Calculated properties

Mg₈Ir₂Au in C2/m, 193Ir Mössbauer parameters by DFT-r2SCAN => Mössbauer quadrupole splitting of iridium -1.45 mm/s, principal EFG component Vzz at the Ir site -9.03 ×10²¹ V/m², EFG asymmetry parameter η at the Ir site 0.52
Ba₈IrAg₂ in C2/m, 193Ir Mössbauer parameters by r2SCAN+rVV10 => Mössbauer quadrupole splitting of iridium -0.76 mm/s, principal EFG component Vzz at the Ir site -4.65 ×10²¹ V/m², EFG asymmetry parameter η at the Ir site 0.61
RbNaAu₂Se₂ in Amm2, 197Au Mössbauer parameters by r2SCAN+rVV10 => Mössbauer quadrupole splitting of gold -4.84 mm/s, principal EFG component Vzz at the Au site -45.6 ×10²¹ V/m², EFG asymmetry parameter η at the Au site 0.04
SrIr₂GeAs in I4mm, 193Ir Mössbauer parameters by DFT-r2SCAN => Mössbauer quadrupole splitting of iridium 0.92 mm/s, principal EFG component Vzz at the Ir site 5.92 ×10²¹ V/m², EFG asymmetry parameter η at the Ir site 0.26
Ba₈Pt₃Au₂ in C2/m, 197Au Mössbauer parameters by DFT-r2SCAN => Mössbauer quadrupole splitting of gold 0.18 mm/s, principal EFG component Vzz at the Au site 1.57 ×10²¹ V/m², EFG asymmetry parameter η at the Au site 0.76
La2IrBr in R-3m, 193Ir Mössbauer spectrum by r2SCAN+rVV10 => Mössbauer quadrupole splitting of iridium -2.41 mm/s, principal EFG component Vzz at the Ir site -15.6 ×10²¹ V/m², EFG asymmetry parameter η at the Ir site 0.00
La₃RhIr in C2/m, 193Ir Mössbauer parameters by DFT-r2SCAN => Mössbauer quadrupole splitting of iridium -2.28 mm/s, principal EFG component Vzz at the Ir site -14.7 ×10²¹ V/m², EFG asymmetry parameter η at the Ir site 0.16
IrPt2Ga8 in C2/m, 193Ir Mössbauer spectrum by DFT-r2SCAN => Mössbauer quadrupole splitting of iridium 2.92 mm/s, principal EFG component Vzz at the Ir site 18.4 ×10²¹ V/m², EFG asymmetry parameter η at the Ir site 0.41
Mn₂Co₂IrPtGa₂ in P4̄m2, 193Ir Mössbauer parameters by DFT-r2SCAN => Mössbauer quadrupole splitting of iridium -0.13 mm/s, principal EFG component Vzz at the Ir site -0.81 ×10²¹ V/m², EFG asymmetry parameter η at the Ir site 0.00
Sr₂FeIr in R3m, 193Ir Mössbauer parameters by r2SCAN+rVV10 => Mössbauer quadrupole splitting of iridium -1.21 mm/s, principal EFG component Vzz at the Ir site -7.26 ×10²¹ V/m², EFG asymmetry parameter η at the Ir site 0.72
Ba₃Au₂In in P4/mmm, 197Au Mössbauer parameters by DFT-r2SCAN => Mössbauer quadrupole splitting of gold -0.07 mm/s, principal EFG component Vzz at the Au site -0.68 ×10²¹ V/m², EFG asymmetry parameter η at the Au site 0.00
LaCoIr₂Al₄ in R3̄m, 193Ir Mössbauer parameters by DFT-r2SCAN => Mössbauer quadrupole splitting of iridium -0.09 mm/s